1. amorphous InGaZnO4 of low density (5.24 g/cm³), Zn atom (with a share of the trapped electrons; neighbours O at 1.92, 1.95 and 2.41 Å; nearest metal Ga at 2.57 Å; 1.67 Å from the defect) at an O vacancy (charge 0; the missing O was bonded to 1 In, 2 Ga and 1 Zn; nearest metals Zn at 1.7 Å, Ga at 1.8 Å, Ga at 1.9 Å, In at 2.5 Å and Zn at 3.7 Å): r²SCAN (remark: a learned potential made the glass) gain of s electrons in the atom's sphere (relative to the same atom without the defect) 0.06